a-InGaZnO4, Zn atom (bonded to 4 O; 3.82 Å from the defect) at an O vacancy (charge +2; the missing O was bonded to 3 In and 1 Zn; nearest metals In at 2.2 Å, Zn at 2.3 Å, In at 2.4 Å, In at 2.6 Å and Ga at 3.1 Å)
functional: LAK on r2SCAN geometries
remark: such values missed their lab check; a learned potential made the glass
⁶⁷Zn C_Q: -20.0 MHz